Ir2CuSn [Fm-3m, No. 225]; PBE; total magnetic moment per atom 0.0 μ_B/atom
Cs2ScGaF6 [Pm]; r2SCAN; total magnetic moment per atom 0.0 μ_B/atom
LiNbN2 [C2/c]; r²SCAN+rVV10; total magnetic moment per atom 0.0 μ_B/atom
CuNbI6 [Amm2, No. 38]; r²SCAN+rVV10; total magnetic moment per atom 0.0 μ_B/atom
TaPtSi [P21/m, No. 11]; PBE; total magnetic moment per atom 0.0 μ_B/atom
ThSeBr2 [C2/m, No. 12]; rev-vdW-DF2; total magnetic moment per atom 0.0 μ_B/atom
Mn2TiNbO6 [R3, No. 146]; r2SCAN; total magnetic moment per atom 0.1 μ_B/atom
ZrFeP [Pnma, No. 62]; r2SCAN; total magnetic moment per atom 0.0 μ_B/atom
Cs2MgBr4 [Pnma, No. 62]; HSEsol; total magnetic moment per atom 0.0 μ_B/atom
LiHB2O4 [P1, No. 1]; r²SCAN0; total magnetic moment per atom 0.0 μ_B/atom
orthorhombic LaMnO3; r²SCAN+rVV10; total magnetic moment per atom 0.8 μ_B/atom
NbSeCl [P-3m1]; vdW-DF-cx; total magnetic moment per atom 0.0 μ_B/atom